Computed values

Compound  Space group  Theory  Result
TaMn2Ni9  P4/mmm  DFT-r2SCAN  Mn-site μ_spin magnitude (incl. SOC) 3.66 μ_B; total spin moment (SOC included) 11.12 μB per formula unit
ScCoRu2C  P4/mmm  DFT-r2SCAN  volume per atom 13 Å^3/atom
Y2Ni3Ga  P63/mmc  DFT-r2SCAN  shear modulus G 55.6 GPa; Young's modulus E 144 GPa; Poisson coefficient 0.29; mass per unit volume 7.33 g/cm3; inverse volume compressibility 116 GPa; AU 0.48
BaRhTeO6  P312  DFT-r2SCAN  second-order elastic constant C11 197 GPa; second-order elastic constant C12 105 GPa; second-order elastic constant C13 55.5 GPa; second-order elastic constant C33 114 GPa; second-order elastic constant C44 34.9 GPa; second-order elastic constant C15 -15.5 GPa
BiMgF6  P-31c  DFT-HSE06  theoretical energy band gap 1.3 eV
CsTlTe2  I4/mcm  r2SCAN+rVV10 shifted to the HSE06 gap  RI at 589 nm (polarization ⊥ c) 3.94; n (E ∥ c, λ = 589 nm) 4.23
Ba3SrMg8  R3m  DFT-r2SCAN  absorption cross section per unit volume of a small sphere in water from 400 to 700 nm 31 μm²/μm³; absorption cross section per unit volume of a small sphere in water from 700 to 1350 nm 4.6 μm²/μm³
Ca2Rh3ZnGe4  P-4m2  DFT-r2SCAN  average Bader charge of Ca 1.42 e; average Bader charge of Rh -0.89 e; average Bader charge of Zn 0.17 e; average Bader charge of Ge -0.08 e